Calculated properties

compound, space group, case, method, remark, result, experiment
Au4KRbCs6P4, No. 8, -, LAK, doubtful: it includes the strain energy of another functional's geometry, energy of mixing from Cs3KAu2P2 and Cs3RbAu2P2 in the Pm structure -0.273 meV/atom, -
WGaInO6, No. 113, "Al_Ga, site fraction 1/4", DFT (r2SCAN), -, lattice constant a 4.675 Å; lattice constant c 9.233 Å; mean distance from the doped site to its 6 nearest neighbours 1.941 Å; change in volume per atom -0.853 %, -
RhSn2, I4/mcm, "(101) surface, 8.5 Å film", HISS, -, calculated band gap 0.00 eV, "bulk RhSn2 (C16, I4/mcm): band gap 0 eV (a metal, no gap)"
Ca8As5S, No. 82, "Al_As (site 2 of 2), site fraction 1/10", DFT-PBEsol, -, density of states within about 0.4 eV of the Fermi level 0.091 states/eV per atom, -
(110) GaPt2Ti2Sb surface, No. 122, film 10.7 angstroms in thickness, DFT (r2SCAN), doubtful: the gap is so narrow that the bands may be crossed or inverted, calculated smallest direct gap 0.077 eV, -
Mg2Pd, I4/mcm, "(101) surface, 4.2 Å film", DFT-PBEsol, doubtful, density of states within about 0.2 eV of the Fermi level 0.450 states/eV per atom, -
(11-20) AlMo2C surface, No. 160, film 7.5 angstroms in thickness, HISS, doubtful: it includes the strain energy of another functional's geometry, surface energy 2.71 J/m², -
BaSrMgPd, R3m, "(11-20) surface, 4.6 Å film", AM05, -, surface energy 0.52 J/m², -
cadmium chloride (CdCl2), No. 166, -, PBEsol+D3(BJ), -, mean electron mass 0.71 electron masses, -
CoRuSc2, No. 225, "Al_Co, site fraction 1/8", DFT-PBEsol, -, density of states within about 0.4 eV of the Fermi level 0.557 states/eV per atom, -
diplatinum silicide (Pt2Si), No. 139, "Mn_Pt, site fraction 1/16", DFT (r2SCAN), -, lattice constant a 4.009 Å; lattice constant c 5.669 Å; mean distance from the doped site to its 10 nearest neighbours 2.638 Å; change in volume per atom -1.690 %, -
wurtzite-stannite CdCu2SiS4, -, -, B3LYP, -, calculated widest gap near the Fermi level 2.700 eV; calculated gap between filled and empty levels 2.700 eV, band gap 2.45 eV (orthorhombic)
(010) Pd3MgP surface, No. 11, film 7.8 angstroms in thickness, DFT-PBEsol, -, density of states within about 0.2 eV of the Fermi level 0.542 states/eV per atom, -
Pd3Ti3Ge2Si, No. 189, -, DFT-PBEsol, -, energy of formation -0.81 eV per atom, -
Si8C2Sn5Ge, I-42m, -, DFT (r2SCAN), -, density of states within about 0.4 eV of the Fermi level 0.208 states/eV per atom, -
Hf2Ge, No. 140, -, DFT (r2SCAN), -, density of states within about 0.4 eV of the Fermi level 0.371 states/eV per atom, -
Zn5Mg2S6Se, No. 160, "Al_Zn (site 5 of 5), site fraction 1/15", DFT (r2SCAN), -, calculated widest gap near the Fermi level 2.254 eV; calculated gap between filled and empty levels 0.000 eV, -
(110) Al5Rh4Ta surface, No. 123, film 8.3 angstroms in thickness, optB88-vdW, -, calculated band gap 0.00 eV, -
Al5InN4P2, No. 8, "neutral V_Al (site 5 of 5), calculated in a cell of 36 atoms", HSE12, -, density of states within about 0.4 eV of the Fermi level 0.090 states/eV per atom, -
BaCuBiSe3, P21/m, -, DFT-PBEsol, -, shear modulus (Hill average) 23.34 GPa; Young's modulus (Hill average) 59.37 GPa; Poisson's ratio (Hill average) 0.272; longitudinal speed of sound in a polycrystal 3.364 km/s; transverse speed of sound in a polycrystal 1.884 km/s, -
(100) Ni3PdCo3 surface, No. 107, film 6.3 angstroms in thickness, MACE-MPA-0 (machine-learned potential), -, surface energy 2.27 J/m², -
(10-10) Al3ZnSc3Si2 surface, No. 189, film 17.4 angstroms in thickness, HISS, doubtful: it includes the strain energy of another functional's geometry, surface energy 1.34 J/m², -
CoAg2Cu, R3m, "(11-20) surface, 5.4 Å film", hybrid DFT (HSE06), -, work function 4.03 eV, -
AlAuPd2, No. 123, "Cu_Pd, site fraction 1/16", hybrid DFT (HSE06), doubtful: it includes the strain energy of another functional's geometry, substitution energy 1.14 eV, -
nickel tantalate (NiTa2O6), No. 136, "(100) facet, film 4.7 angstroms in thickness", r²SCAN+rVV10, -, electron affinity 4.93 eV, -
AlZnNO, No. 29, -, LDA+U, -, mean electron mass 0.29 electron masses, -
GaCo4La, No. 187, -, PBEsol+DMFT, -, largest lasting moment of a d shell in the paramagnet 0.750 μB; largest instantaneous moment of a d shell 1.601 μB, -
Al5NiRu4, No. 12, -, DFT (r2SCAN), -, mean distance from Al to its 8 nearest neighbours 2.564 Å, -
(10-10) InCu5 surface, No. 189, film 7.9 angstroms in thickness, r²SCAN+D3(BJ)-ATM, -, density of states within about 0.2 eV of the Fermi level 0.350 states/eV per atom, -
delafossite CoPdO2, No. 166, "Sb_Pd, site fraction 1/7", vdW-DF2, -, density of states within about 0.4 eV of the Fermi level 0.353 states/eV per atom, -
(101) Rh2BaB2 surface, No. 139, film 3.7 angstroms in thickness, r²SCAN+SOC, doubtful, density of states within about 0.2 eV of the Fermi level 0.584 states/eV per atom, -
SnNbTa, No. 107, -, DFT-PBEsol, -, elastic Debye temperature 344.7 K, -